DFT results

crystal, space group, method, result
orthorhombic Rh5Ir, No. 38, r2SCAN, Rh-4d N(EF) per eV per Rh atom 1.47; Ir-5d N(EF) per eV per Ir atom 1.30
orthorhombic Ag3(AsF6)F2, No. 21, r2SCAN+rVV10, hole effective mass along the a axis 3.6 m_0; mh* (∥ c) 8.8 m_0
monoclinic Pb4MnSb3O13, No. 8, r2SCAN+U, average partial charge on lead by Bader partitioning 1.39 e; average partial charge on manganese by Bader partitioning 1.90 e; average partial charge on antimony by Bader partitioning 3.08 e; average partial charge on oxygen by Bader partitioning -1.29 e
hexagonal ScNi6Sn6, No. 191, r2SCAN, Re(ε) at 633 nm 7.2; imaginary part of the dielectric function at 633 nm 21
CaPdAgGe2, I-4m2, r2SCAN, C11 133 GPa; C12 44.3 GPa; C13 75.0 GPa; C33 140 GPa; C44 34.4 GPa; C66 22.2 GPa
orthorhombic TaCrCo, No. 38, r2SCAN, Js 0.51 T; Fermi-level spin polarization -21 %
Ta4VB6, Cmmm, r2SCAN, Js 0.010 T; Fermi-level spin polarization 0.0 %
hexagonal ZrAgIn, No. 187, r2SCAN, formation energy per atom -0.24 eV per atom
monoclinic Sc4Sb2AsTe, No. 10, r2SCAN, incompressibility 75 GPa
monoclinic Y2OBr3, No. 12, r2SCAN+rVV10, energy above hull (E_hull) 11 meV atom⁻¹; atomization energy per atom 5.26 eV per atom; ρ 4.78 g/cm3
hexagonal Ba2AgAuBi2, No. 187, r2SCAN+rVV10, lightness (L*) 78; a* coordinate in CIELAB color space -2; b* 11; chroma in the CIE L*a*b* colour space 11
Na4(BrO3)(ClO3)3, R3, r2SCAN, formation energy per atom -0.70 eV per atom
tetragonal La2Zn2In, No. 127, r2SCAN, "Drude plasma energy ħΩ_p 3.13 eV; vF,rms 3.35 ×10⁵ m/s; product of electrical resistivity ρ and carrier mean free path λ 18.9 ×10⁻¹⁶ Ω m²; min. plasma freq. 2.93 eV; largest principal value of ωp 3.22 eV; ρ0λ along the best axis 18.8 ×10⁻¹⁶ Ω m²"
orthorhombic Y4CuTe, No. 62, r2SCAN, average partial charge on yttrium by Bader partitioning 1.06 e; average partial charge on copper by Bader partitioning -2.44 e; average partial charge on tellurium by Bader partitioning -1.81 e
tetragonal LaY2InN, No. 123, r2SCAN, average atomic basin volume of lanthanum from Bader analysis 23.7 Å^3; average atomic basin volume of yttrium from Bader analysis 18.2 Å^3; average atomic basin volume of indium from Bader analysis 43.9 Å^3; average atomic basin volume of nitrogen from Bader analysis 16.0 Å^3
monoclinic Ca4GaSn, No. 15, r2SCAN, N(EF) 0.39 per eV per atom
triclinic Sb4O2S3, No. 2, HSE06, calculated direct gap Eg^dir 1.20 eV; calculated SOC-corrected band gap 1.19 eV; calculated SOC-corrected minimum direct gap 1.19 eV
monoclinic Ca2VWO6, No. 14, r2SCAN+U, incompressibility 158 GPa
triclinic C7H9NO4S, No. 2, r2SCAN+rVV10, C44 16.1 GPa; C55 7.7 GPa; C66 8.5 GPa; C14 1.7 GPa; C15 -2.3 GPa; C16 -4.4 GPa
rhombohedral B13N2, No. 166, r2SCAN, B-2p N(EF) per eV per B atom 0.022; N-2p N(EF) per eV per N atom 0.007
MgRh4Ir, C2/m, r2SCAN, volume 14.2 Å^3/atom
La2FeZnC, P4/mmm, r2SCAN + spin-orbit coupling, iron orbital moment m_orb for S ∥ c 0.051 μ_B; iron orbital moment m_orb for S ∥ a 0.031 μ_B
CaCu2, P6/mmm, r2SCAN, lightness (L*) 80; a* coordinate in CIELAB color space 0.00; b* 4; chroma in the CIE L*a*b* colour space 4
LiAc4CuO8, Cmmm, r2SCAN + spin-orbit coupling, r2SCAN+SOC band gap 0.51 eV